Calculated properties

[r²SCAN] NbSi2 in P6222, O at a vacancy trap on the Si sublattice (remark: not checked against measurements): log₁₀(N_vac/N_host) for a trapped O fraction of 0.5 at T = 100 °C = -22.8, log₁₀(N_vac/N_host) for a trapped O fraction of 0.5 at T = 400 °C = -12.9, log₁₀(N_vac/N_host) for a trapped O fraction of 0.5 at T = 800 °C = -8.3
[PBEsol on rescaled r2SCAN geometries] N2TaTi in I41/amd, O at a vacancy trap on the Ta sublattice (remark: not checked against measurements; the real crystal is probably full of vacancies, unlike this ideal one; the lone vacancy reconstructs, with one Ti atom moved from its own site to a site of Ta): log₁₀(N_vac/N_host) for a trapped O fraction of 0.5 at T = 100 °C = -17.9, log₁₀(N_vac/N_host) for a trapped O fraction of 0.5 at T = 400 °C = -10.1, log₁₀(N_vac/N_host) for a trapped O fraction of 0.5 at T = 800 °C = -6.5
[r²SCAN] MoP in P-6m2, O trapped at a vacancy of P (remark: not checked against measurements): log₁₀(N_vac/N_host) for a trapped O fraction of 0.5 at T = 100 °C = -37.7, log₁₀(N_vac/N_host) for a trapped O fraction of 0.5 at T = 400 °C = -21.2, log₁₀(N_vac/N_host) for a trapped O fraction of 0.5 at T = 800 °C = -13.6
[PBEsol on rescaled r2SCAN geometries] CMo2 in Pbcn, O at a vacancy trap on the C sublattice (remark: not checked against measurements; the lowest interstitial has a host atom off its site, which may take a high barrier to reach; in the undisturbed crystal it would dissolve less, bind to vacancies more strongly and perhaps move faster): log₁₀(N_vac/N_host) for a trapped O fraction of 0.5 at T = 100 °C = -20.5, log₁₀(N_vac/N_host) for a trapped O fraction of 0.5 at T = 400 °C = -11.5, log₁₀(N_vac/N_host) for a trapped O fraction of 0.5 at T = 800 °C = -7.4